compound; symmetry; functional; signed distance to the hull of all other phases (positive above) [meV atom⁻¹]
ZnMnFeF6; C2/m; PBE; 20